DFT results

Calculations on the (001) Ti5Si4 surface in Pnma, No. 62 (terminated by a half-occupied layer of Ti, with 2 Si, Si, Si, 4 Ti, 4 Ti, Si, Si, 2 Si, 2 Ti and 2 Si beneath) with r²SCAN yield a work function of 4.17 eV.
With r²SCAN, we obtain for the (01-12) ScTiNi2Sn2 surface in R3m, No. 160 (terminated by 2 Sn, with 2 Ni beneath) a work function of 4.65 eV.
Calculations on the (100) Co2Ni3Cu surface in P4/mmm, No. 123 (Co2Cu-terminated, with 3 Ni beneath) with r²SCAN yield a work function of 4.44 eV.
Calculations on the (0001) Ti2Se3 surface in R-3, No. 148 (Ti-terminated, with 3 Se beneath) with r²SCAN yield a work function of 2.78 eV.
With r²SCAN, we obtain for the (10-11) EuAg5 surface in P6/mmm, No. 191 (terminated by a half-occupied layer of Ag, with Ag and EuAg2 beneath) a work function of 3.89 eV.
With r²SCAN, we obtain for the (100) NiPt3Si4 surface in P2_1/m, No. 11 (terminated by 2 Si, with 4 Pt beneath) a work function of 5.04 eV.
With r²SCAN, we obtain for the (011) surface of Mn3B4 in Immm (ending in Mn over B) a work function of 3.90 eV.
Calculations on the (100) surface of La6SiSe2S3 in C2/m (ending in La2SeS over La2SiS) with r²SCAN+rVV10 yield a work function of 2.38 eV.